C4TaZr3 in #221
functional: r2SCAN+D3(BJ)-ATM
remark: doubtful
energy of mixing from ZrC and TaC in the Fm-3m structure: -13.89 meV/atom